First-principles data

ordered Rb0.8K0.2H (R-3m) by DFT (PBEsol) => static εr 8
BeHg3TeS3 (R3m) by DFT (PBEsol) => electron effective mass 0.07 m_e
B19 MoIr, +1% biaxial strain in the (001) plane by HSEsol+SOC => near-Fermi-level density of states (DOS, window half-width ≈ 0.2 eV) 0.518 states/eV per atom, average electron speed at the Fermi level 6.393 10⁵ m/s, elastic strain energy 6.773 meV/atom, mean in-plane normal stress in the tension-positive convention 7.543 GPa
WNi2Ag (P4/mmm) by HSE06 hybrid DFT (remark: doubtful: it includes the strain energy of another functional's geometry) => formation energy 0.2 eV/atom